{"formula": "tetragonal BaTiO3", "sg": "P4mm", "case": "interstitial W", "xc": "HSE06 hybrid DFT", "remark": "the perfect host is probably unstable at 0 K; the guest may have taken a host atom's site; this charge state isn't settled", "r_min(W–O), charge state q = +6 [Å]": 1.79, "r_min(W–O), charge state q = +5 [Å]": 1.83, "r_min(W–O), charge state q = +4 [Å]": 1.85, "r_min(W–O), charge state q = +3 [Å]": 1.86}
{"formula": "hafnon (HfSiO4)", "case": "point defect W_i", "xc": "r2SCAN meta-GGA", "r_min(W–O), charge state q = -1 [Å]": 2.15, "r_min(W–O), charge state q = -2 [Å]": 2.16, "r_min(W–O), charge state q = -4 [Å]": 2.17}
{"formula": "ordered Hf0.5Zr0.5O2", "sg": "P2_1", "case": "point defect W_Hf, chemically ordered alloy", "xc": "r2SCAN meta-GGA", "r_min(W–O), charge state q = -3 [Å]": 2.04, "tungsten displacement from the lattice site in the -3 charge state [Å]": 0.69, "r_min(W–O), charge state q = -4 [Å]": 2.01, "tungsten displacement from the lattice site in the -4 charge state [Å]": 0.75}
{"formula": "α-Al2O3", "sg": "R-3c", "case": "point defect W_Al", "xc": "r2SCAN meta-GGA", "remark": "this charge state isn't settled", "r_min(W–O), charge state q = +1 [Å]": 1.97, "tungsten displacement from the lattice site in the +1 charge state [Å]": 0.01, "r_min(W–O), charge state q = 0 [Å]": 2.05, "tungsten displacement from the lattice site in the 0 charge state [Å]": 0.00, "r_min(W–O), charge state q = -1 [Å]": 2.11, "tungsten displacement from the lattice site in the -1 charge state [Å]": 0.16}
{"formula": "ceria (CeO2)", "sg": "Fm-3m", "case": "point defect W_i", "xc": "DD-RSH-CAM", "remark": "this charge state isn't settled", "r_min(W–O), charge state q = +6 [Å]": 1.81, "r_min(W–O), charge state q = +5 [Å]": 1.90, "r_min(W–O), charge state q = +4 [Å]": 2.12, "r_min(W–O), charge state q = +3 [Å]": 2.17, "r_min(W–O), charge state q = +2 [Å]": 2.20}
{"formula": "ZrO2", "sg": "Pca21", "case": "W on Zr's site", "xc": "HSE06 hybrid DFT", "r_min(W–O), charge state q = +2 [Å]": 1.81, "tungsten displacement from the lattice site in the +2 charge state [Å]": 0.03, "r_min(W–O), charge state q = +1 [Å]": 1.93, "tungsten displacement from the lattice site in the +1 charge state [Å]": 0.04, "r_min(W–O), charge state q = 0 [Å]": 2.03, "tungsten displacement from the lattice site in the 0 charge state [Å]": 0.06}
{"formula": "ordered PbZr0.5Ti0.5O3", "sg": "R3m", "case": "point defect W_Ti", "xc": "HSE06 hybrid DFT", "remark": "this charge state isn't settled", "r_min(W–O), charge state q = +2 [Å]": 1.84, "tungsten displacement from the lattice site in the +2 charge state [Å]": 0.07, "r_min(W–O), charge state q = -4 [Å]": 1.96, "tungsten displacement from the lattice site in the -4 charge state [Å]": 0.11}
{"formula": "Cu2O", "sg": "Pn-3m", "case": "W on Cu's site", "xc": "r2SCAN meta-GGA", "r_min(W–O), charge state q = +1 [Å]": 1.76, "tungsten displacement from the lattice site in the +1 charge state [Å]": 0.34, "r_min(W–O), charge state q = 0 [Å]": 1.77, "tungsten displacement from the lattice site in the 0 charge state [Å]": 0.50, "r_min(W–O), charge state q = -1 [Å]": 1.75, "tungsten displacement from the lattice site in the -1 charge state [Å]": 0.48}
{"formula": "ferroelectric LiNbO3", "case": "point defect W_i", "xc": "HSE06 hybrid DFT", "remark": "the guest may have taken a host atom's site", "r_min(W–O), charge state q = +6 [Å]": 1.83, "r_min(W–O), charge state q = +5 [Å]": 1.83, "r_min(W–O), charge state q = +3 [Å]": 2.07, "r_min(W–O), charge state q = +2 [Å]": 1.96}
{"formula": "rutile SnO2", "case": "point defect W_Sn", "xc": "DD-RSH-CAM", "r_min(W–O), charge state q = +2 [Å]": 1.90, "tungsten displacement from the lattice site in the +2 charge state [Å]": 0.00, "r_min(W–O), charge state q = +1 [Å]": 1.95, "tungsten displacement from the lattice site in the +1 charge state [Å]": 0.00}
{"formula": "monoclinic HfO2", "sg": "P21/c", "case": "W on Hf's site", "xc": "r2SCAN meta-GGA", "r_min(W–O), charge state q = -1 [Å]": 2.05, "tungsten displacement from the lattice site in the -1 charge state [Å]": 0.11}